First-principles data

Formula & System & Method & Remark & Average reaction energy per molecule [eV] & ΔE$_{r}$ of re-attaching the weakest-held molecule [eV] \\
\hline
clean Pt(111) surface & full inhibitor layer of butylphosphonic acid (bound by BuPO3H2 → PC4H10O3* + ½ H2), surface cell area 1.67 nm², 4.8 molecules nm⁻² & r²SCAN+rVV10 & this method missed its lab check on layers' densities and losses; the full layer is bonded otherwise than a lone molecule & -1.19 & -1.61 \\
a-SiO$_{2}$ (4.1 OH/nm²) & full inhibitor layer of (dimethylamino)dimethyl(octyl)silane (bound by SiMe2(nOct)(NMe2) + H* → SiC10H23* + C2H7N), surface cell area 1.45 nm², 2.8 molecules nm⁻² & r²SCAN+rVV10 & this method missed its lab check on layers' densities and losses; one patch of a glass that a learned potential made; the slab has a lower form & -1.22 & -1.33 \\
OH-covered Cu$_{2}$O(100) (5.6 bridging OH per nm²), a model for native Cu oxide & full inhibitor layer of butanal (bound by butanal → C4H8O*), surface cell area 1.43 nm², 5.6 molecules nm⁻² & HSE06-D3(BJ)//r²SCAN+rVV10 & r2SCAN+rVV10 missed its lab check on layers' densities and losses; sensitive to the site; this layer may not form & -0.35 & 0.23 \\
a-HfO$_{2}$ (6.7 OH/nm²) & full inhibitor layer of aniline (bound by aniline + OH* → C6H6N* + H2O), surface cell area 1.19 nm², 4.2 molecules nm⁻² & optB88-vdW//r²SCAN+rVV10 & r2SCAN+rVV10 missed its lab check on layers' densities and losses; one patch of a glass that a learned potential made; the full layer is unfavourable at 200 °C and 100 Pa & 0.26 & 0.55 \\
clean Ru(0001) surface & full inhibitor layer of 2,2,6,6-tetramethyl-3,5-heptanedione (enol) (bound by Hthd → C11H19O2* + ½ H2), surface cell area 1.57 nm², 1.9 molecules nm⁻² & optB88-vdW//r²SCAN+rVV10 & r2SCAN+rVV10 missed its lab check on layers' densities and losses & -1.35 & -0.82 \\
clean Mo(110) surface & full inhibitor layer of trichloro(propyl)silane (bound by Si(nPr)Cl3 → SiC3H7* + 3 Cl*), surface cell area 1.54 nm², 2.0 molecules nm⁻² & r²SCAN+rVV10 & this method missed its lab check on layers' densities and losses; the first product reacted further & -5.55 & -5.02 \\
clean Cu(111) surface & full inhibitor layer of pinacolborane (bound by HBpin → BC6H12O2* + ½ H2), surface cell area 1.48 nm², 2.7 molecules nm⁻² & rev-vdW-DF2//r²SCAN+rVV10 & r2SCAN+rVV10 missed its lab check on layers' densities and losses & -0.25 & -0.23 \\
AlN(0001) with θ(NH$_{2}$) = 0.75 and θ(NH$_{3}$) = 0.25 per top-layer Al atom & full inhibitor layer of butylphosphonic acid (bound by BuPO3H2 → PC4H10O3* + H*), surface cell area 1.00 nm², 4.0 molecules nm⁻² & ωB97M-V//r²SCAN+rVV10 & r2SCAN+rVV10 missed its lab check on layers' densities and losses; the polar slab has an unscreened field; this layer may not form & -1.56 & -2.03 \\
a-Ta$_{2}$O$_{5}$ (4.7 OH/nm²) & full inhibitor layer of butylphosphonic acid (bound by BuPO3H2 + OH* → PC4H10O3* + H2O), surface cell area 1.27 nm², 4.7 molecules nm⁻² & optB88-vdW//r²SCAN+rVV10 & r2SCAN+rVV10 missed its lab check on layers' densities and losses; one patch of a glass that a learned potential made; sensitive to the site; the slab has a lower form & -1.29 & -1.14 \\
amorphous Al2O3 with 7.2 OH per nm² & full inhibitor layer of octylphosphonic acid (bound by OctPO3H2 → OctPO3H2*), 1.11 nm² cell, 4.5 molecules per nm² & HSE06-D3(BJ)//r²SCAN+rVV10 & r2SCAN+rVV10 missed its lab check on layers' densities and losses; one patch of a glass that a learned potential made; some protons have moved; the slab has a lower form & -2.32 & -1.93 \\
amorphous Si2N2O with 1.7 NH2, 3.4 OH and 3.4 NH per nm² & full inhibitor layer of butanethiol (bound by BuSH + NH2* → C4H9S* + NH3), 1.18 nm² cell, 1.7 molecules per nm² & r²SCAN+rVV10 & this method missed its lab check on layers' densities and losses; another form might fill its gaps; one patch of a glass that a learned potential made; the slab has a lower form; this layer may not form & -0.26 & -0.22 \\
bare TiN(100) slab & full inhibitor layer of diethyl disulfide (bound by Et2S2 → 2 C2H5S*), surface cell area 1.78 nm², 2.8 molecules nm⁻² & RPBE//r²SCAN+rVV10 & r2SCAN+rVV10 missed its lab check on layers' densities and losses; its electronic state is in doubt & -0.67 & 0.04 \\
a-TiO$_{2}$ (4.1 OH/nm²) & full inhibitor layer of (dimethylamino)trimethylsilane (bound by SiMe3(NMe2) + H* → SiC3H9* + C2H7N), surface cell area 1.46 nm², 3.4 molecules nm⁻² & HSE06-D3(BJ)//r²SCAN+rVV10 & r2SCAN+rVV10 missed its lab check on layers' densities and losses; one patch of a glass that a learned potential made & -1.16 & -1.08 \\
amorphous MoO$_{3}$, OH coverage 4.1 nm⁻² (native MoOx model) & full inhibitor layer of (dimethylamino)trimethylsilane (bound by SiMe3(NMe2) + H* → SiC3H9* + C2H7N), surface cell area 1.46 nm², 2.7 molecules nm⁻² & rev-vdW-DF2//r²SCAN+rVV10 & r2SCAN+rVV10 missed its lab check on layers' densities and losses; one patch of a glass that a learned potential made & -0.84 & -0.69 \\
a-Si$_{3}$N$_{4}$ with 4.3 NH$_{2}$/nm² and 4.3 NH/nm² & full inhibitor layer of ethanethiol (bound by EtSH + NH2* → C2H5S* + NH3), surface cell area 1.16 nm², 3.4 molecules nm⁻² & optB88-vdW//r²SCAN+rVV10 & r2SCAN+rVV10 missed its lab check on layers' densities and losses; one patch of a glass that a learned potential made; the slab has a lower form; this layer may not form & -0.28 & -0.23 \\
clean W(110) surface & full inhibitor layer of aniline (bound by aniline → C6H6N* + ½ H2), surface cell area 1.48 nm², 2.0 molecules nm⁻² & rev-vdW-DF2//r²SCAN+rVV10 & r2SCAN+rVV10 missed its lab check on layers' densities and losses; the full layer's count is a toss-up & -2.60 & -2.50 \\
clean Co(0001) surface & full inhibitor layer of ethanol (bound by EtOH → C2H5O* + ½ H2), surface cell area 1.47 nm², 5.4 molecules nm⁻² & optB88-vdW//r²SCAN+rVV10 & r2SCAN+rVV10 missed its lab check on layers' densities and losses & -0.83 & -0.66 \\
hydroxylated rutile SnO2(110), with 4.7 terminal OH and 4.7 bridging OH per nm² & full inhibitor layer of butanethiol (bound by BuSH + OH* → C4H9S* + H2O), surface cell area 1.29 nm², 3.1 molecules nm⁻² & rev-vdW-DF2//r²SCAN+rVV10 & r2SCAN+rVV10 missed its lab check on layers' densities and losses; this layer may not form & -0.22 & -0.12 \\
hydroxylated m-ZrO$_{2}$(-111) surface (4.5 bridging OH/nm²) & full inhibitor layer of butylphosphonic acid (bound by BuPO3H2 + OH* → PC4H10O3* + H2O), surface cell area 1.33 nm², 4.5 molecules nm⁻² & HSE06-D3(BJ)//r²SCAN+rVV10 & r2SCAN+rVV10 missed its lab check on layers' densities and losses & -1.98 & -1.88 \\